| Formula | Symmetry | System | Functional | Remark | Result |
|---|---|---|---|---|---|
| 4H-SiC | P6$_{3}$mc | carbon-oxygen pair ($\mathrm{C_{i}}$–$\mathrm{O_{i}}$), total magnetic moment 1 μB for q = +1 and 0 μB for q = 0 | HISS | such values missed their lab check | vertical photoluminescence energy for electron capture at charge +1 0.63 eV; vertical photoionization energy for electron emission from charge state 0 2.30 eV; vertical optical emission energy, defect to valence band, charge 0 before capture 1.38 eV; vertical absorption energy for exciting a valence band electron to the defect at charge +1 3.05 eV |
| AlN | - | carbon-vacancy pair ($\mathrm{C_{N}}$–$\mathrm{Va_{Al}}$), overall spin moment 0 μB when the defect charge is 0, 1 μB when it is -1, metastable arrangement when it is -1 | DD-r²SCAN | it has rearranged away from the named sites; one charge is never the lowest (negative U); the same atoms are lower as another defect; such values missed their lab check | vertical photoluminescence energy for electron capture at charge 0 1.18 eV; vertical photoionization energy for electron emission from charge state -1 3.18 eV; vertical optical emission energy, defect to valence band, charge -1 before capture 3.46 eV; vertical absorption energy for exciting a valence band electron to the defect at charge 0 5.46 eV |
| monoclinic ZrO$_{2}$ | - | gold replacing zirconium, total magnetic moment 1 μB for q = 0 and 0 μB for q = -1 | r²SCAN | one charge is never the lowest (negative U); such energies were too low in their lab check | vertical photoluminescence energy for electron capture at charge 0 2.43 eV |
| baddeleyite-type HfO$_{2}$ | - | titanium-nitrogen pair ($\mathrm{Ti_{Hf}}$–$\mathrm{N_{i}}$), overall spin moment 0 μB when the defect charge is -1, 1 μB when it is -2, metastable arrangement when it is -2 | DD-r²SCAN | one charge is never the lowest (negative U); the host also self-traps holes; such values missed their lab check | vertical optical emission energy, defect to valence band, charge -2 before capture 3.39 eV; vertical absorption energy for exciting a valence band electron to the defect at charge -1 5.60 eV |